{"compound": "HfB12", "space_group": "Fm-3m", "method": "PBEsol with spin–orbit coupling", "resistivity temperature coefficient α at room temperature [% per K]": 0.39, "ρ(77 K) [micro-ohm cm]": 3.6, "lowest 8 nm nanowire resistivity among the three axes at room temperature [micro-ohm cm]": 28, "300 K current-weighted mean free path of conduction electrons [nm]": 6.5, "Drude relaxation time at room temperature [fs]": 5.6, "Wiedemann–Franz electronic thermal conductivity at room temperature [W/(m K)]": 37}
{"compound": "barium aluminum phosphide (Ba3AlP3)", "space_group": "Cmce, no. 64", "method": "HSE06 with spin–orbit coupling", "intrinsic Seebeck coefficient at 900 K [uV/K]": -241}
{"compound": "huntite-type YSc3(BO3)4", "system": "holes", "method": "r2SCAN with spin–orbit coupling", "S (600 K, doping 1e+18 cm⁻³) [uV/K]": 761, "S (600 K, doping 1e+19 cm⁻³) [uV/K]": 563, "S (600 K, doping 1e+20 cm⁻³) [uV/K]": 366, "S (600 K, doping 1e+21 cm⁻³) [uV/K]": 178}
{"compound": "neodymium gold germanide (NdAuGe)", "space_group": "P63mc, no. 186", "method": "r2SCAN meta-GGA", "averaged Nd self-IFC [N/m]": 87, "averaged Au self-IFC [N/m]": 97, "averaged Ge self-IFC [N/m]": 116}